Formula, Symmetry, System, Theory, Result
rhombohedral Pb6CdSTe6, "R3m, no. 160", -, HSE06 hybrid DFT, theoretical Eg (direct) 1.054 eV
NiSi2P3, Cc, -, DFT (PBEsol), atomic volume 17.1 A^3/atom
NaAu3HfTe4, P-43m, +3.6% biaxial strain in the (001) plane, r2SCAN meta-GGA, theoretical bandgap 0.62 eV
tetragonal TaNb2Si2, "P4/mbm, no. 127", -, r2SCAN meta-GGA, lattice parameter a 6.707 Å; unit-cell parameter c 3.503 Å; theoretical density 8.914 g/cc; mean NN distance 2.531 Å; shortest center-to-vertex distance in the Si coordination polyhedron 2.419 Å; longest Si–neighbour distance in the first coordination sphere 2.680 Å